Computed values

With rigid-ion Morse (force field), we obtain for Sn5Ti3O16 (C2, no. 5) a Voigt–Reuss–Hill shear modulus of 111.0 GPa, a polycrystalline Young's modulus (Hill) of 283.3 GPa, a highest zone-center phonon frequency of the computed cell of 839.1 1/cm, an energy of mixing ΔE_mix (reference states: TiO2 and SnO2, both in space group Pbcn) of 4.072 meV atom⁻¹, a Poisson's ratio (Voigt–Reuss–Hill average) of 0.277 and an isotropic aggregate VP of 7.692 km s⁻¹. With BLYP, we obtain for Br replacing B (Br_B) in Nb3B2 (P4/mbm, no. 127) (1-in-12 replacement) (remark: doubtful: it includes the strain energy of another functional's geometry) a substitution energy of 4.66 eV.